Calculated properties

Compound	System	Method	Remark	Result
clean TiC (100) facet	reaction BuSH → SBu* + H* (by S-H scission; BuSH = butanethiol), 1.21 nm² cell	r2SCAN+rVV10	-	net Bader charge of the reacting S atom at the TS -0.38 e; net Bader charge of the reacting H atom at the TS 0.19 e
amorphous HfO2 with 6.7 OH per nm²	reaction [C2H5S]* + HfCp(NMe2)3 → NMe2* + [C2H5S]Hf(C5H5)(NMe2)2 (HfCp(NMe2)3 = (cyclopentadienyl)tris(dimethylamido)hafnium) at a full inhibitor layer of ethanethiol (bound by EtSH + OH* → C2H5S* + H2O; 3.3 per nm²), 1.19 nm² cell	r2SCAN+rVV10	an unconfirmed saddle; one patch of a glass that a learned potential made	net Bader charge of the reacting S atom at the TS -0.67 e; net Bader charge of the reacting N atom at the TS -1.23 e